Calculated properties

Compound  Symmetry  System  Method  Result
HfZrMo₂Si₂  Pmc2₁  neutral Hf vacancy, 24-atom supercell  r²SCAN  near-Fermi-level density of states (DOS, window half-width ≈ 0.4 eV) 0.371 states/eV per atom
Cd₃HgZnTe₅(010) surface  Cm  6.8 Å thick layer  PBE0@PBE  theoretical band-gap energy 2.79 eV